| Crystal | Space group | Functional | Bulk modulus B [GPa] |
|---|---|---|---|
| Bi1 Ni1 Te1 | Pmn2_1 | DFT (PBEsol) | 87 |
| Al2Si2S3O3 | P1 | r2SCAN meta-GGA | 106 |
| Co1 Ge1 La1 Pb1 Si1 | Imm2 | r2SCAN meta-GGA | 86 |
| Pb2 Ru1 | P4_2/mnm | DFT (PBEsol) | 89 |
| C1 N3 Nb2 Ti2 | P4mm | DFT (PBEsol) | 311 |
| CaPd2Sn | P63/mmc | DFT (PBEsol) | 74 |
| Ga2 S2 Se1 | I4_1md | PET-OMat-S (machine-learned potential) | 25 |
| In1 Lu1 Se1 Te1 | Cm | PET-OMAD-S (machine-learned potential) | 26 |
| Mg3 Pt1 Si2 Y3 | P-62m | DFT (PBEsol) | 82 |
| KSnH | Ama2 | DFT (PBEsol) | 16 |
| Rh4Ni3PtGe4 | P-43m | r2SCAN meta-GGA | 189 |
| Cu4 Sc1 Y1 Zr6 | I4mm | PET-OMat-S (machine-learned potential) | 89 |
| BaCaAuO2Cl | P2/m | DFT (PBEsol) | 50 |
| Ag1 In1 Se4 Sn1 | Imma | PET-OMAD-S (machine-learned potential) | 58 |
| Cr2 Rh3 Zn1 | P4/mmm | DFT (PBEsol) | 221 |
| Al1 Ca1 Mg1 Zn2 | I-4m2 | SevenNet-l3i5 (machine-learned potential) | 47 |